Calculated properties

Crystal & Symmetry & Case & Method & Remark & Result \\
\hline
Pb7HgTe8 & #47 & point defect Bi_Te (site 1 of 5), 1 in 16 & hybrid DFT (HSE06) & - & calculated energy separation between the highest filled and lowest empty states 0.000 eV \\
RhAu3Cu4 & #12 & - & PET-MAD-S 1.6 (machine-learned potential) & - & compression modulus 148 GPa \\
ordered W0.25Mo0.75S0.5Se1.5 & #6 & point defect Se_S⁰ (next to 2 Mo and 1 W), 24-atom cell, from the pure elements & DFT (r2SCAN) & doubtful: it includes the strain energy of another functional's geometry & E_form 0.44 eV \\
Y3Zn2Al7 & #166 & point defect Al_Zn⁰, 48-atom cell, from the pure elements & hybrid DFT (HSE06) & doubtful: it includes the strain energy of another functional's geometry & E_form 0.43 eV \\
D011 nickel trialuminide & - & (001) slab, 9.6 Å film & BEEF-vdW & doubtful: it includes the strain energy of another functional's geometry & surface formation energy 1.47 J/m^2 \\
Mg6RhAg & #139 & (100) slab, 11.4 Å film & DFT-PBEsol & - & surface formation energy 1.00 J/m^2 \\
Zr4Pt2NiPd & #6 & - & DFT-PBEsol & - & compression modulus 165 GPa \\
SnGePbSi5 & Cm & neutral Sn vacancy, 32-atom cell, from the pure elements & DFT (r2SCAN) & - & E_form 1.78 eV \\
SrCuGaN & P4/nmm & (100) surface, 11.2 Å film & DFT (r2SCAN) & - & surface formation energy 1.01 J/m^2 \\
ordered ZnSe0.125Te0.875 & #25 & - & DFT (LDA) & - & volume 26.6 Å3/atom \\
Ti6GaC & #148 & (11-20) slab, 3.9 Å film & DFT (r2SCAN) & - & surface formation energy 2.10 J/m^2 \\
ordered Ba0.5Ca0.5As & #187 & (11-20) slab, 11.8 Å film & rev-vdW-DF2 & doubtful: it includes the strain energy of another functional's geometry & surface formation energy 0.87 J/m^2 \\